First-principles data

According to rev-vdW-DF2, gaseous Ni(C14H23)2 (C14H23 has SMILES CC(C)c1cc(C(C)C)c(C(C)C)[cH-]1) (from the crystal with space group P-1, 1 formula unit per primitive cell) has a molecular dipole moment of 0.12 D, a lowest normal-mode frequency (harmonic) of 32 cm^-1 and an average Ni–C bond length of 2.186 Å. At the PBEsol on HSE06 geometries level, an indium–phosphorus divacancy in indium(III) phosphide (InP) (charge +1, spin 1/2, about Cs symmetry, nucleus: P with 3 In at 2.51 to 2.53 Å, 3.98 Å from the atom with the most spin, mean of 2 alike) (remark: the isotropic part lacks core polarization; in a test radical the isotropic part was over 25% off the all-electron value) shows a ³¹P isotropic hyperfine interaction a<sub>iso</sub> of 69.7 MHz and a ³¹P anisotropic hyperfine coupling constant b (A∥ = a + 2b) of 12.5 MHz. At the B2GP-PLYP-D3(BJ)//ωB97X-D3(BJ) level, electron-impact cracking of TiCl(OH)<sub>3</sub> gas to Ti(OH)<sub>3</sub>⁺ + Cl + 2e⁻ (remark: not checked against measurements) shows a reaction threshold energy from thermochemistry at 0 K of 11.54 eV. According to r²SCAN+rVV10, the etch step H2O2(g) → H2O (near the surface, with no covalent bond to it) + O (on a further Si and its neighbour Si), with the surface's Si-Si parted (the first reaction of H2O2 near the Si-Si dimer bond of (*Si)2(*SiH)SiH; biaxially strained by +2%) on Si(100)(2×1) with two H atoms per dimer (one on each Si) (supercell cross-section 1.23 nm²) (remark: this method missed its lab check on barriers; another bond may react more easily) has an activation energy from the adsorbed state of 0.75 eV, a ΔE<sub>TS</sub> vs. isolated reactants of 0.45 eV, an activation energy of the reverse reaction of 5.49 eV and an effective barrier (largest energy rise from an earlier to a later state along the pathway) of 0.75 eV. According to HSE06 on r²SCAN geometries, the metal with the most spin at an O vacancy (charge +1) in amorphous In-Ga-Zn oxide (In:Ga:Zn = 2:1:2) (remark: not checked against measurements; a learned potential made the glass; this method's Ga and In couplings were 30 to 70% too small in two measured radicals; the isotropic part lacks core polarization; such forms are almost never the stable ones; some sites may ionize in a larger cell; some sites aren't minima in HSE06) has an isotropic ⁶⁹Ga hyperfine coupling (mean over 12 sites where that is Ga) of 1495 MHz, an isotropic ⁶⁹Ga hyperfine coupling (lowest of 12 sites where that is Ga) of 618 MHz, an isotropic ⁶⁹Ga hyperfine coupling (highest of 12 sites where that is Ga) of 2798 MHz and a scatter (1σ) of the isotropic ⁶⁹Ga hyperfine coupling (over 12 sites where that is Ga) of 748 MHz. At the HSE06 on r²SCAN geometries level, an O atom (bonded to 2 In and 1 Ga; 3.19 Å from the defect) at interstitial H (charge +1; as a hydroxyl; nearest metals Ga at 2.5 Å, In at 2.7 Å, Zn at 2.7 Å, In at 2.9 Å and Ga at 2.9 Å) in amorphous In-Ga-Zn oxide (In:Ga:Zn = 1:2:1) (remark: such values missed their lab check; a learned potential made the glass) shows a ¹⁷O quadrupole coupling constant (C_Q) of -4.30 MHz. At the r²SCAN+rVV10 level, one Ar atom in densified amorphous SiO2 (remark: not checked against measurements; the glass is a bond-switching model) shows an energy of solution at the energetically preferred site (w.r.t. the free gas, negative means bound, median of 5 model cells) of 0.03 eV and a zero-point-corrected solution energy at the lowest-energy site (gas-phase reference, negative when bound, median over 5 cells) of 0.05 eV. According to r2SCAN, the hcp Ru(0001) / Pmmn Cu3Al(100) junction (listed bottom to top, 4:1 surface-cell match, strain ≤ 2.6%, close-packed rows parallel) (remark: an idealized interface) has an interlayer distance, lower Ru to upper Cu<sub>3</sub>Al of 2.19 Å, a nearest-neighbour Ru–Al distance from the lower Ru to the upper Cu<sub>3</sub>Al of 2.65 Å and a nearest-neighbour Ru–Cu distance from the lower Ru to the upper Cu<sub>3</sub>Al of 2.66 Å. At the B2GP-PLYP-D3(BJ)//ωB97X-D3(BJ) level, the gas-phase dissociative electron attachment e⁻ + AsH(NMe2) → AsH + NMe2⁻ (remark: not checked against measurements) shows a reaction threshold energy from thermochemistry at 0 K of 1.92 eV. At the HSE06 level, the tetragonal polymorph of HfO<sub>2</sub> (P42/nmc) with 3.12% of its cation sites taken by La and 3.12% by Ta (σ = 0, single SQS configuration, Hf<sub>30</sub>LaTaO<sub>64</sub>) (remark: not checked against measurements; the tetragonal cell is distorted, and is tetragonal only on average) shows a mean electronic dielectric constant of 4.44. According to B3LYP-D4/C-PCM, the first transition state in the aqueous cleavage of the Si-O bond of Si(OSiH3)(OH)2-OH (a cluster model of SiO2) by H3PO4 (3 further explicit waters, etchant at 1 mol/L, associative path; at this point: Si-O forms and H transfer) has a Si(central)–O(leaving) bond length of 1.712 Å, a magnitude of the unstable-mode frequency of 799 cm^-1, a d(Si–O) of the forming bond of 1.896 Å and an angle between the forming bond and the leaving-group bond of 86 degrees. According to r²SCAN on r²SCAN+rVV10 geometries, a Si atom (in C6H15O3Si; bonded to 3 O, and to O of the surface) of the adsorbed product of the step O-H* + Si(OEt)4 → O-Si(OEt)3* + EtOH on a-InGaZnO<sub>4</sub> with OH coverage of 6.9 nm⁻² (adsorbed at an areal density of 0.86/nm²) (remark: one small patch, and a learned potential made the glass; the surface is metastable, as it has a lower form; the product may have lower forms) has a ground-state QTAIM charge of Si of 3.19 e, a Si Bader charge (core-hole state, incl. hole charge) of 3.42 e and a core-hole-induced increase in the adsorbate's Bader electron count (overestimates CT) of 0.25.